With DFT (r2SCAN), we obtain for the 9 O atoms (those within 4 Å of the defect) at an O vacancy (charge 0; the missing O was bonded to 1 Ga and 2 Zn; nearest metals Ga at 1.5 Å, Zn at 1.7 Å, Zn at 2.8 Å, In at 3.1 Å and Ga at 3.6 Å) in reduced-density amorphous InGaZnO₄ (ρ = 4.75 g cm⁻³) (remark: not checked against measurements; a learned potential made the glass) an initial-state contribution to the mean oxygen 1s binding-energy shift from the same atoms in the absence of the defect of -0.11 eV.